Calculated properties

crystal & space group & system & theory & remark & result \\
\hline
S2Se2VW & P3m1 & neutral Se antisite on the W site (Se_W), 24-atom cell & PBE+D3(BJ) & - & density of states within about 0.4 eV of the Fermi level 0.471 states/eV per atom; spin polarisation near the Fermi level -12.66 %; net spin moment of the cell 2.876 μB; largest spin moment on one atom 0.615 μB \\
C2Na2Pd & P-3m1 & substitutional Au on the Pd site (Au_Pd), 1 in 6 & DFT (PBEsol) & - & lattice constant a 4.464 Å; lattice constant c 5.211 Å; mean distance from the doped site to its 2 nearest neighbours 1.975 Å; change in volume per atom 0.262 % \\
MgZn5O6 & Cm & N substituting for O (site 5 of 6), 16.7% N & PBE+D3 & doubtful & net spin moment of the cell 0.101 μB; largest spin moment on one atom 0.064 μB \\
half-Heusler NiSbSc & - & (110) surface, 6.4 Å film & DFT-LDA & - & work function 3.91 eV \\
Li3SnZn & R3m & (11-20) surface, 6.8 Å film & DFT (PBEsol) & - & surface energy 0.87 J/m2 \\
Mo3RuSi8 & Cmmm & neutral Si-site vacancy (V_Si) (next to 3 Mo, 1 Ru and 4 Si), 24-atom cell & PW91 & - & density of states within about 0.4 eV of the Fermi level 0.428 states/eV per atom \\
ordered Sc0.5Ga0.5N & P3m1 & (11-20) surface, 6.8 Å film & DFT (PBE) & - & electron affinity 2.51 eV \\
Nb2SSe2Te & - & free-standing 2D crystal & DFT-LDA & - & lattice constant a 3.395 Å; mean distance to the nearest neighbour 2.529 Å; height between the outermost atoms 3.614 Å; mean distance from S to its 3 nearest neighbours 2.422 Å; mean distance from Te to its 3 nearest neighbours 2.776 Å \\